Computed values

r²SCAN predicts that interstitial H (Hᵢ) in HfAs₂ (Pnma, orthorhombic) has a binding energy of an extra hydrogen atom to the host lattice of -1.14 eV, an effective volume of one added hydrogen atom of 6.6 Å3 and a ΔM_tot of the cell on adding one H atom of 0.00 μ_B. r²SCAN predicts that interstitial H (Hᵢ) in MgCu₅ (F4̄3m, cubic) has a binding energy of an extra hydrogen atom to the host lattice of -0.26 eV, an effective volume of one added hydrogen atom of 3.1 Å3 and a ΔM_tot of the cell on adding one H atom of 0.00 μ_B. r²SCAN predicts that interstitial H (Hᵢ) in hexagonal Mg₃BN₃ (remark: may include the filling of a band) has a binding energy of an extra hydrogen atom to the host lattice of -1.11 eV. r²SCAN predicts that interstitial H (Hᵢ) in Hf₃Ge (P4₂/n, tetragonal) has a binding energy of an extra hydrogen atom to the host lattice of 0.92 eV, an effective volume of one added hydrogen atom of 1.7 Å3 and a ΔM_tot of the cell on adding one H atom of 0.00 μ_B. r²SCAN predicts that interstitial H (Hᵢ) in MgGa₂GeN₄ (I4̄2m, tetragonal) (remark: may include the filling of a band) has a binding energy of an extra hydrogen atom to the host lattice of -2.50 eV. r²SCAN gives interstitial H (Hᵢ) in Ra₂Mg₁₇ (R3̄m, rhombohedral) a binding energy of an extra hydrogen atom to the host lattice of 0.29 eV, an effective volume of one added hydrogen atom of -0.3 Å3 and a ΔM_tot of the cell on adding one H atom of 0.00 μ_B. r²SCAN gives interstitial H in Mg2Cd3In6 (P-1) a binding energy of an extra hydrogen atom to the host lattice of -0.44 eV, an effective volume of one added hydrogen atom of 4.8 Å3 and a ΔM_tot of the cell on adding one H atom of 0.00 μ_B. r²SCAN gives interstitial H (Hᵢ) in BaMg₂ (P6₃/mmc, hexagonal) a binding energy of an extra hydrogen atom to the host lattice of 0.39 eV, an effective volume of one added hydrogen atom of 0.6 Å3 and a ΔM_tot of the cell on adding one H atom of 0.00 μ_B. r²SCAN predicts that interstitial H (Hᵢ) in Zr₃Cu₄Ge₆ (I4/mmm, tetragonal) has a binding energy of an extra hydrogen atom to the host lattice of -0.63 eV, an effective volume of one added hydrogen atom of 3.6 Å3 and a ΔM_tot of the cell on adding one H atom of 0.00 μ_B.